Calculated properties

With PET-OMat-S (machine-learned potential), we obtain for HfTi2Si3 in C2 a heat of formation of -0.76 eV per atom.

Calculations on monoclinic PdSnSe4 in #14 with r²SCAN (remark: doubtful: it includes the strain energy of another functional's geometry) yield a heat of formation of -0.22 eV per atom.

Calculations on orthorhombic TiMnCoPt in #47 with MACE-MPA-0 (machine-learned potential) yield a heat of formation of -0.49 eV per atom.

With MS0, we obtain for a 2D sheet of Sn2NbS6 a heat of formation of -0.56 eV per atom.

With r2SCAN+D4, we obtain for AgCuS in Cmcm (remark: doubtful: it includes the strain energy of another functional's geometry) a heat of formation of -0.20 eV per atom.

Calculations on monoclinic PtWSe4 in #12 with SCAN+rVV10 (remark: doubtful: it includes the strain energy of another functional's geometry) yield a heat of formation of -0.18 eV per atom.

Calculations on BaPdO3 in P63mc with HSE yield a heat of formation of -1.46 eV per atom.

With HSE, we obtain for orthorhombic CrCo2 in #62 a heat of formation of 1.01 eV per atom.

Calculations on rhombohedral RhBO3 in #167 with r²SCAN yield a heat of formation of -1.79 eV per atom.

With GGA-PBEsol, we obtain for trigonal MgCd4Zn3Te8 in #156 a heat of formation of -0.42 eV per atom.

Calculations on monoclinic Ba2Ir2Al7Ga in #10 with GGA-PBEsol yield a heat of formation of -0.51 eV per atom.

Calculations on tetragonal La2Pt4InSn3 in #115 with MS2 yield a heat of formation of -0.95 eV per atom.